Calculated properties

According to transition-state theory on r2SCAN+rVV10, Mo(C6H6)2 adsorbed on a full inhibitor layer of butanethiol (bound by BuSH → C4H9* + S* + ½ H2; 2.7 per nm²) on clean tungsten (110) surface (1.48 nm² supercell) (remark: not checked against measurements; a structure isn't fully relaxed; with estimated vibrations) has an activation energy of non-dissociative desorption at 250 °C (Arrhenius) of 0.68 eV, a log10 A (s⁻¹), molecular desorption, 250 °C of 16.4, a log10 of the rate coefficient for molecular desorption in s⁻¹ at 150 °C of 8.3, a log10 of the rate coefficient for molecular desorption in s⁻¹ at 250 °C of 9.9 and a log10 of the rate coefficient for molecular desorption in s⁻¹ at 350 °C of 10.9. At the r2SCAN+rVV10//rev-vdW-DF2 level, CHCC(O)CCHCHC* dissociation into CCHCHCC(C)O* and CH* on Ir(111) (remark: the same calculation in rev-vdW-DF2 missed its lab check) shows an intrinsic activation energy of the surface step, from the adsorbed reactant of 1.31 eV. At the DD-PBE0 level, interstitial F in amorphous In-Ga oxide (In:Ga = 3:1) (at a site where it rests at charge -1 as a fluoride ion, with F bonded to In at 2.05 Å, In at 2.18 Å, Fermi level at the conduction band minimum, against ½F2) (remark: a learned potential made the glass; not checked against measurements; one site in one model) shows a defect formation energy E^f[X^q] for q = -1 of -3.14 eV. At the ωB97M-V//r2SCAN+rVV10 level, the reaction O-H* + HfI4 → O-HfI3* + HI at a full inhibitor layer of aniline (bound by aniline + OH* → C6H6N* + H2O; 4.2 per nm²) on amorphous HfO2 film surface with an areal OH density of 6.7/nm² (1.19 nm² supercell) (remark: not checked against measurements; a higher saddle may lie on the way; one patch of a glass that a learned potential made) shows an apparent activation energy relative to the separated reactants of 1.61 eV, an activation energy Ea referenced to the adsorbed state of 2.33 eV and a change in transition-state energy due to the inhibitor (inhibited − uninhibited, most favorable site on each) of 3.87 eV. At the r2SCAN+rVV10//rev-vdW-DF2 level, CH3C(CH2)(CH3)N* dissociation into CH3C(CH3)N* and CH2* on Mo(110) (remark: the same calculation in rev-vdW-DF2 missed its lab check) shows an intrinsic activation energy of the surface step, from the adsorbed reactant of 0.55 eV. At the PBEsol level, randomly placed interstitial O atoms in IrAl (Pm-3m) (11.8 per 100 lattice sites) (remark: a cell changed shape, which a film might not allow; not fully relaxed) shows a DOS at EF of 0.22 states/(eV atom). According to PBE0-D3(BJ), the gas-phase reaction SiI3OCH3 → SiIOCH3 + I2 (remark: the same calculation in ωB97M-V missed its lab check on main-group barriers; the saddle lies below the separated products) has an activation enthalpy at 298 K (one step) of 282.9 kJ mol⁻¹ and an Eyring activation entropy at 298 K and 1 bar (single step) of 15 J/(mol K). At the ωB97M-V/C-PCM//B3LYP-D4 level, the aqueous cleavage of the Si-O bond of Si(OH)2-O in the ring Si(OH)2O(Si(OH)2O)3 (a cluster model of SiO2) by F⁻ (plus 3 explicit H2O, etchant conc. 1 M, proceeding associatively) (remark: this method missed its lab check; the change with temperature is unreliable) shows a log10 k (Eyring, per bond, k in s⁻¹, 80 °C, 1 M etchant) of 5.2.